Computed values

- In2O3 in the amorphous phase, O atom (bonded to 3 In; 3.36 Å from the defect) at interstitial H (charge -1; as H on metal; nearest metals In at 1.9 Å, In at 2.0 Å, In at 2.8 Å, In at 3.3 Å and In at 3.6 Å): LAK on r²SCAN geometries (remark: such values missed their lab check; a learned potential made the glass; usually not the lowest form at this charge) ¹⁷O quadrupole coupling constant (C_Q) 5.36 MHz
- amorphous In-Zn oxide (In:Zn = 2:1), O atom (bonded to 3 In and 1 Zn; 3.06 Å from the defect) at interstitial H (charge -1; as H on metal; nearest metals In at 1.8 Å, In at 1.8 Å, In at 3.2 Å, In at 3.5 Å and In at 3.6 Å): HSE06 on r²SCAN geometries (remark: such values missed their lab check; a learned potential made the glass; usually not the lowest form at this charge; includes a lasting rearrangement of the glass) ¹⁷O quadrupole coupling constant (C_Q) 3.64 MHz
- amorphous In-Ga mixed oxide with a molar In-to-Ga ratio of 1:2, O atom (bonded to 2 In and 1 Ga; 3.74 Å from the defect) at interstitial H (charge -1; as a hydroxyl; nearest metals Ga at 2.3 Å, Ga at 2.5 Å, Ga at 2.5 Å, Ga at 2.6 Å and In at 3.0 Å): LAK on r²SCAN geometries (remark: such values missed their lab check; a learned potential made the glass; metals trap two of the electrons, and in HSE06 such forms are almost never as stable as charge +1; includes a lasting rearrangement of the glass) ¹⁷O quadrupole coupling constant (C_Q) 5.31 MHz
- a-In–Ga–Zn–O with cation ratio In:Ga:Zn = 1:4:1, O atom (bonded to 2 In and 1 Ga; 3.22 Å from the defect) at an O vacancy with one H 2.6 Å away (charge -1; as H on metal; the missing O was bonded to 1 In and 2 Ga; the metals nearest to the vacant site are Ga at 1.4 Å, In at 1.9 Å, Ga at 2.1 Å, Zn at 3.1 Å and Ga at 3.4 Å): r²SCAN (remark: such values missed their lab check; a learned potential made the glass; metals trap two of the electrons, and in HSE06 such forms are almost never as stable as charge +1) ¹⁷O quadrupole coupling constant (C_Q) 4.99 MHz, electric-field-gradient (EFG) asymmetry η 0.46